First-principles data

sapphire (Al$_{2}$O$_{3}$), Ba$_{Al}$ center
functional: DD-RSH-CAM
nearest-neighbour Ba–O distance, charge state 0: 2.19 Å
Ba off-site displacement, q = 0: 0.59 Å
nearest-neighbour Ba–O distance, charge state -1: 2.21 Å
Ba off-site displacement, q = -1: 0.59 Å

monoclinic ZrO$_{2}$ in P2$_{1}$/c, Ba$_{Zr}$ center
functional: DD-RSH-CAM
nearest-neighbour Ba–O distance, charge state +2: 2.38 Å
Ba off-site displacement, q = +2: 0.78 Å
nearest-neighbour Ba–O distance, charge state +1: 2.38 Å
Ba off-site displacement, q = +1: 0.51 Å
nearest-neighbour Ba–O distance, charge state 0: 2.35 Å
Ba off-site displacement, q = 0: 0.32 Å